We ran DFT-r2SCAN on the neutral O self-interstitial in CsMnO<sub>6</sub>At [P312, trigonal] (27-atom supercell) and found that its largest shift of a host atom is 0.062 Å.
We ran DFT-r2SCAN on a neutral Li interstitial in RbLi2YCl6 [R-3] (40-atom cell) and found that its largest shift of a host atom is 0.369 Å.
When the neutral P self-interstitial in Sc<sub>8</sub>P<sub>3</sub>Te<sub>3</sub>S [R-3m, rhombohedral] (30-atom supercell) is calculated with DFT-r2SCAN, the largest shift of a host atom is 0.207 Å.
When the neutral Ga self-interstitial in Ga<sub>6</sub>As<sub>5</sub>Sb [Pmm2, orthorhombic] (24-atom supercell) is calculated with DFT-r2SCAN, the largest shift of a host atom is 0.190 Å.